Computed values

1. ZnTiCl6 (R-3): PET-MAD-S 1.6 (machine-learned potential) enthalpy of formation -1.56 eV atom⁻¹